beta-Si3N4, Si(N)–H(i) complex, on the N site with 3 Si neighbours at a mean 1.73 Å, net spin 0 μB at charge +2 and 1 μB at charge +1, in a metastable form at charge +1 / HISS + one-dimensional multiphonon theory with HSE06 coupling (remark: one charge is never the lowest (negative U); the pair isn't bound at some charges; other routes probably dominate; depends on where the coupling is taken; such values missed their lab check badly, and real capture can be far faster) / σn (direct multiphonon, 300 K, q = +2): 3.1e-21 cm²
zincblende CdTe (#216), point defect Pb(Cd), net spin 0 μB at charge +2 and 1 μB at charge +1 / DD-r2SCAN + one-dimensional multiphonon theory with HSE06 coupling (remark: other routes probably dominate; such values missed their lab check badly, and real capture can be far faster) / hole capture cross section by direct multiphonon emission at 300 K for the defect in charge state +1: 1.6e-20 cm²
wurtzite AlN (P63mc), Mo on Al's site, net spin 0 μB at charge +3 and 1 μB at charge +2 / HSE06 + one-dimensional multiphonon theory (remark: other routes probably dominate; the repulsion is overstated; such values missed their lab check badly, and real capture can be far faster) / hole capture cross section by direct multiphonon emission at 300 K for the defect in charge state +2: 9.2e-24 cm² / hole capture cross section by direct multiphonon emission at 450 K for the defect in charge state +2: 5.3e-23 cm² / hole capture coefficient Cp at 300 K by direct multiphonon capture, initial charge state +2: 8.6e-17 cm³/s / thermal activation energy of σp near 300 K, hole capture by the defect in charge state +2: 0.12 eV
baddeleyite-type HfO2, S(O)–H(i) complex, on the O site with 3 Hf neighbours at a mean 2.08 Å, net spin 0 μB at charge +1 and 1 μB at charge 0 / r2SCAN + one-dimensional multiphonon theory with HSE06 coupling (remark: one charge is never the lowest (negative U); from an extrapolated curve; such values missed their lab check badly, and real capture can be far faster) / σn (direct multiphonon, 300 K, q = +1): 7.8e-15 cm²
C (#227), As(C)–V(C) complex, net spin 1 μB at charge 0 and 0 μB at charge -1 / r2SCAN + one-dimensional multiphonon theory with HSE06 coupling (remark: from an extrapolated curve; other routes probably dominate; such values missed their lab check badly, and real capture can be far faster) / hole capture cross section by direct multiphonon emission at 300 K for the defect in charge state -1: 2.9e-22 cm²
wurtzite GaN (P63mc), Be on Ga's site next to Sc on Ga's site, net spin 1 μB at charge 0 and 0 μB at charge -1 / r2SCAN + one-dimensional multiphonon theory with HSE06 coupling (remark: one charge would lose its carrier to a band; such values missed their lab check badly, and real capture can be far faster) / σn (direct multiphonon, 300 K, q = 0): 1.6e-24 cm²
sapphire (Al2O3), point defect Ni(Al), net spin 2 μB at charge -1 and 1 μB at charge -2 / HSE06 + one-dimensional multiphonon theory (remark: other routes probably dominate; depends on where the coupling is taken; such values missed their lab check badly, and real capture can be far faster) / σn (direct multiphonon, 300 K, q = -1): 1.8e-19 cm² / σn (direct multiphonon, 150 K, q = -1): 4.7e-20 cm² / σn (direct multiphonon, 450 K, q = -1): 3.2e-19 cm² / direct multiphonon electron capture coefficient at 300 K for the defect in charge state -1: 3.4e-12 cm³/s / Eσ for electron capture near 300 K, initial charge state q = -1: 0.04 eV
ZrSiO4 (#141), point defect V(Si), net spin 1 μB at charge -1 and 0 μB at charge -2, in a metastable form at charge -1 / HSE06 + one-dimensional multiphonon theory (remark: one charge is never the lowest (negative U); from an extrapolated curve; other routes probably dominate; depends on where the coupling is taken; such values missed their lab check badly, and real capture can be far faster) / hole capture cross section by direct multiphonon emission at 300 K for the defect in charge state -2: 2.5e-16 cm² / hole capture cross section by direct multiphonon emission at 150 K for the defect in charge state -2: 1.9e-16 cm² / hole capture cross section by direct multiphonon emission at 450 K for the defect in charge state -2: 5e-16 cm² / hole capture coefficient Cp at 300 K by direct multiphonon capture, initial charge state -2: 1.5e-09 cm³/s / thermal activation energy of σp near 300 K, hole capture by the defect in charge state -2: 0.03 eV
cubic ZnSe, point defect Cu(Zn), net spin 1 μB at charge 0 and 0 μB at charge -1 / HISS + one-dimensional multiphonon theory with HSE06 coupling (remark: from an extrapolated curve; other routes probably dominate; such values missed their lab check badly, and real capture can be far faster) / hole capture cross section by direct multiphonon emission at 300 K for the defect in charge state -1: 1.5e-17 cm²
wurtzite ZnO (P63mc), In on Zn's site next to a vacancy of O, net spin 0 μB at charge +3 and 1 μB at charge +2, in a metastable form at charge +2 / HISS + one-dimensional multiphonon theory with HSE06 coupling (remark: one charge is never the lowest (negative U); the pair isn't bound at some charges; one vibration describes it poorly; from an extrapolated curve; near or past the s-wave limit, so it only shows fast capture; such values missed their lab check badly, and real capture can be far faster) / σn (direct multiphonon, 300 K, q = +3): 3.9e-13 cm²
sinoite (Si2N2O), point defect O(N), net spin 0 μB at charge +1 and 1 μB at charge 0 / HISS + one-dimensional multiphonon theory with HSE06 coupling (remark: one charge is never the lowest (negative U); one vibration describes it poorly; such values missed their lab check badly, and real capture can be far faster) / hole capture cross section by direct multiphonon emission at 300 K for the defect in charge state 0: 9.1e-24 cm²
beta-Ga2O3 (C2/m), N on O's site next to a vacancy of O, on the O site with 3 Ga neighbours at a mean 1.91 Å and the O site with 4 Ga neighbours at a mean 2.01 Å, net spin 0 μB at charge +1 and 1 μB at charge 0, in a metastable form at charge +1 / HSE06 + one-dimensional multiphonon theory (remark: one charge is never the lowest (negative U); one vibration describes it poorly; from an extrapolated curve; other routes probably dominate; such values missed their lab check badly, and real capture can be far faster) / σn (direct multiphonon, 300 K, q = +1): 1.6e-18 cm² / σn (direct multiphonon, 150 K, q = +1): 1.1e-23 cm² / σn (direct multiphonon, 450 K, q = +1): 9.7e-17 cm² / direct multiphonon electron capture coefficient at 300 K for the defect in charge state +1: 3.7e-11 cm³/s / Eσ for electron capture near 300 K, initial charge state q = +1: 0.32 eV
monoclinic ZrO2 (#14), point defect Tc(Zr), net spin 2 μB at charge -1 and 1 μB at charge -2 / HISS + one-dimensional multiphonon theory with HSE06 coupling (remark: the spin is unsure; such values missed their lab check badly, and real capture can be far faster) / σn (direct multiphonon, 300 K, q = -1): 3.6e-17 cm²
tetragonal SrTiO3 (#140), point defect V(Sr), net spin 1 μB at charge -1 and 0 μB at charge -2 / HISS + one-dimensional multiphonon theory with HSE06 coupling (remark: one charge is never the lowest (negative U); depends on the cell's size; may include a distortion of the host itself; from an extrapolated curve; other routes probably dominate; such values missed their lab check badly, and real capture can be far faster) / hole capture cross section by direct multiphonon emission at 300 K for the defect in charge state -2: 4.4e-16 cm²
zincblende ZnS, point defect P(S), net spin 1 μB at charge +2 and 0 μB at charge +1 / HISS + one-dimensional multiphonon theory with HSE06 coupling (remark: one charge is never the lowest (negative U); the carrier changes its orbital on the way; such values missed their lab check badly, and real capture can be far faster) / hole capture cross section by direct multiphonon emission at 300 K for the defect in charge state +1: 5.6e-18 cm²
cubic Y2O3 (Ia-3), Ni on Y's site, on the Y site with 6 O neighbours at a mean 2.28 Å, net spin 1 μB at charge 0 and 2 μB at charge -1 / HSE06 + one-dimensional multiphonon theory (remark: the host also self-traps holes; from an extrapolated curve; near or past the s-wave limit, so it only shows fast capture; such values missed their lab check badly, and real capture can be far faster) / hole capture cross section by direct multiphonon emission at 300 K for the defect in charge state -1: 2e-14 cm² / hole capture cross section by direct multiphonon emission at 150 K for the defect in charge state -1: 3.9e-14 cm² / hole capture cross section by direct multiphonon emission at 450 K for the defect in charge state -1: 1.3e-14 cm² / hole capture coefficient Cp at 300 K by direct multiphonon capture, initial charge state -1: 1.3e-07 cm³/s / thermal activation energy of σp near 300 K, hole capture by the defect in charge state -1: -0.03 eV